Calculated properties

cupric chromate (CuCrO4) (space group No. 15) was studied in r²SCAN+U, where its heat of formation equals -1.32 eV atom⁻¹.
Within r²SCAN+rVV10, NaTiF5 (space group No. 11) is found to have a shear modulus of 20 GPa.